First-principles data

With PBEsol, we obtain for the (010) facet of WCo$_5$Pt$_6$ intermetallic (Cmmm) (slab thickness = 11.3 Å) a work function of 5.1 eV.
With TM, we obtain for Hf substituting for Y in YNi$_3$Zn$_2$ intermetallic (Cmmm) (1 out of 6) (remark: doubtful: it includes the strain energy of another functional's geometry) a substitution energy of 0.4 eV.